We ran r2SCAN meta-GGA on an O atom (bonded to 1 In, 1 Ga and 2 Zn; 2.66 Å from the defect) at interstitial H (charge -1; as H on metal; nearest metals Ga at 1.6 Å, Zn at 2.5 Å, Zn at 2.8 Å, Ga at 3.1 Å and Ga at 3.2 Å) in InGaZnO$_{4}$ quenched into the amorphous state at 270 K ps⁻¹ (remark: such values missed their lab check; a learned potential made the glass; usually not the lowest form at this charge) and found that its quadrupole coupling C_Q of ¹⁷O is 3.87 MHz and its field-gradient asymmetry η is 0.20.